DFT (r2SCAN) predicts that CaPtAl11 (C2/m) has an elastic stiffness C46 of -5.9 GPa.

DFT (r2SCAN) predicts that hexagonal AlCdGd3S7 (P63) has an elastic stiffness C11 of 101 GPa, an elastic stiffness C12 of 32.5 GPa, an elastic stiffness C13 of 42.9 GPa, an elastic stiffness C33 of 94.2 GPa and an elastic stiffness C44 of 37.9 GPa.

r2SCAN+rVV10 gives monoclinic IrTeSe4 (C2/m) an elastic stiffness C11 of 75.8 GPa, an elastic stiffness C12 of 18.6 GPa, an elastic stiffness C13 of 36.6 GPa, an elastic stiffness C22 of 141 GPa, an elastic stiffness C23 of 46.2 GPa and an elastic stiffness C33 of 85.1 GPa.

DFT (r2SCAN) gives orthorhombic SnAu4Sb3 (Imm2) an elastic stiffness C44 of 13.3 GPa, an elastic stiffness C55 of 16.6 GPa and an elastic stiffness C66 of 12.7 GPa.